DFT results

ZrPt2S2Se4 (space group Cm), 2D sheet, 1 ML by rVV10 -> cleavage energy Ecl 0.44 J m-2
HoSI (space group Pmmn), 2D sheet, 1 ML by r2SCAN+D3(BJ) -> cleavage energy Ecl 0.26 J m-2
InAlS3 (space group Cmc21), 2D sheet, 2 ML by PET-OMat-S+D3(BJ) (machine-learned potential) -> cleavage energy Ecl 0.31 J m-2
rhombohedral indium(II) selenide, 2D sheet, 2 ML by r2SCAN+D4 -> cleavage energy Ecl 0.20 J m-2
SnTaVS6 (space group Cm), 2D sheet, 2 ML by rev-vdW-DF2 -> cleavage energy Ecl 0.38 J m-2
HfZrSnSe6 (space group R3), sheet, 2 layers by r2SCAN+D3(BJ) -> cleavage energy Ecl 0.33 J m-2
Ti2MnTe6 (space group C2/m), 2D sheet, 1 ML by rVV10 -> cleavage energy Ecl 0.45 J m-2
LaFI2 (space group P63/mmc), 2D sheet, 1 ML by SevenNet-0+D3(BJ) (machine-learned potential) -> cleavage energy Ecl 0.22 J m-2
Ag2BrI (space group P63mc), sheet, 3 layers by PET-OMAD-S+D3(BJ) (machine-learned potential) -> cleavage energy Ecl 0.46 J m-2
1T-palladium diselenide, 2D sheet, 3 ML by r2SCAN+D3(BJ) -> cleavage energy Ecl 0.69 J m-2
TaMn2S6 (space group C2/m), sheet, 1 layer by rVV10 -> cleavage energy Ecl 0.44 J m-2
HfZrS2Se2 (space group P21/m), 2D sheet, 2 ML by r2SCAN+D3(BJ) -> cleavage energy Ecl 0.34 J m-2